[r2SCAN+D3(BJ)] MgCdSn2Si4O12 (space group C2) (remark: doubtful: it includes the strain energy of another functional's geometry): energy of mixing ΔE_mix (reference states: CdSnSi2O6 and MgSnSi2O6, both in space group C2/c) = 7.631 meV per atom
[DFT (PBEsol)] Sn2STe (010) surface (space group #8), 6.4 Å film: E_surf = 0.42 J m⁻²